Computed values

Calculations on Rb₂WClBr₅ (space group I4mm, no. 107) with r2SCAN yield an a-axis length of 7.435 angstrom and a unit cell dimension c of 10.30 angstrom.
With r2SCAN, we obtain for Hf₈Ga₂C₃N₃ (space group P3̄m1, no. 164) an a-axis length of 3.257 angstrom and a unit cell dimension c of 24.25 angstrom.